Formula  Case  Theory  Remark  Result
chlorinated monoclinic HfO2(-111), with 2.3 terminal Cl and 6.9 bridging Cl per nm²  surface Hf atom (bonded to 5 O and 2 Cl; 2.3 Å below the surface's top heavy atom; one of 3 alike)  PBEsol ΔSCF on r2SCAN+rVV10 geometries  its lab check passed, but had no case like this; its calibration, in a metal, may not carry over; less sure for a transition metal in a compound  Hf 4f7/2 CEBE (vs. vacuum, calibrated to one measured line) 22.30 eV
SiO$_2$(101) (α-cristobalite, single SiOH: 4.9 nm⁻²)  Hf atom (in C6H19GaHfN3O2; bonded to O and 3 N) of the adsorbed product of the step Ga-O-H* + Hf(NMe2)4 → Ga-O-Hf(NMe2)3* + HNMe2 (earlier: GaMe3 binds at O-H and loses Me as CH4, then H2O replaces the grafted group's Me with OH, releasing CH4 (twice)), adsorbed at an areal density of 0.61/nm²  HSE06 ΔSCF on r2SCAN+rVV10 geometries  its lab check passed, but had no case like this; its calibration, in a metal, may not carry over; the product may have lower forms; less sure for a transition metal in a compound  Hf 4f7/2 XPS binding energy referred to the vacuum level of the surface before adsorption and calibrated to a single measured peak 20.81 eV
adsorbate-free Ru(0001)  Hf atom (in C11H13Hf; bonded to H and 11 C, and to 2 Ru of the surface) of reacted HfCp2Me2 (split into C11H13Hf (on Ru) and CH3 (on Ru)), adsorbed at an areal density of 0.99/nm²  RPBE ΔSCF on r2SCAN+rVV10 geometries  its lab check passed, but had no case like this; its calibration, in a metal, may not carry over; other products may be lower; less sure for a transition metal in a compound  Hf 4f7/2 binding energy (referenced to the Fermi level, calibrated to one measured line) 15.48 eV